Calculated properties

PBE gives the (001) surface of Mg2ZnO3 (I4/mmm) (12.7 Å film) (remark: doubtful: it includes the strain energy of another functional's geometry) an E_surf of 0.80 J m-2.

PBEsol predicts that stishovite (SiO2) (P42/mnm) has a formation energy per atom of -2.82 eV atom⁻¹. In experiments on it, the formation enthalpy is -874.4 kJ/mol (stishovite, 298 K).

r2SCAN predicts that TiAu₂ (#139) has a D(E) averaged from about 0.2 eV below to about 0.2 eV above EF of 0.453 states/eV per atom, a Fermi-surface average of vF of 3.181 10⁵ m/s, a DOS spin polarization near EF of 45.55 % and a largest local spin magnetic moment μ_spin of 0.431 μB.

PBEsol gives the (100) facet of Ga₃P₂As (#119) (film thickness 5.8 Å) an E_vac − E_VBM of 5.19 eV.

PBE predicts that B20 cobalt monogermanide (#198) has a cell length a of 4.636 Å, a density of 8.772 g/cm³, a mean nearest-neighbour distance of 2.381 Å and a shortest interatomic distance of 2.381 Å. When CoGe (P213) is measured, a = 4.637 Å (FeSi type (B20)). When CoGe (Ni3Sn4 type, C2/m) is measured, the density is 8.24 g/cm³ (pycnometric).

LDA predicts that the (10-10) facet of W₂Mo (#164) (film thickness 15.4 Å) has a workfunction of 4.59 eV.

PBE gives the (11-20) facet of Ni₂AsBi (#187) (film thickness 5.7 Å) an E_surf of 0.82 J m-2.

PBE predicts that AlB2-type YB2 (P6/mmm) (under -1% of biaxial strain in the (0001) plane) has a cell length a of 3.263 Å and a cell length c of 3.874 Å. Experimentally, unstrained YB2 (AlB2 type, P6/mmm) has a = 3.298 Å.

PBEsol gives a neutral Ni vacancy defect in L21-TiNi₂Al (32-site supercell) an average displacement of first-nearest-neighbor atoms away from the defect site of -0.047 Å and a max. displacement of host atoms of 0.084 Å.

PBE gives TaW₂N₃ (#187) a cell length a of 2.900 Å, a cell length c of 8.670 Å, a density of 15.53 g/cm³, a mean nearest-neighbour distance of 2.208 Å and a shortest interatomic distance of 2.203 Å.

PBE gives the (010) facet of PbSi₂Ge₃ (#44) (film thickness 6.1 Å) (remark: doubtful: it includes the strain energy of another functional's geometry) an E_surf of 0.88 J m-2.

PBEsol gives the (11-20) facet of FeCo₆ (#166) (film thickness 4.9 Å) a net magnetization of 1.87 μ_B/atom.